Computed values

Within DFT-r2SCAN, the (001) surface of Co4InS8 (F-43m) (4.8 Å film) is found to have an E<sub>vac</sub> − E<sub>F</sub> of 5.34 eV.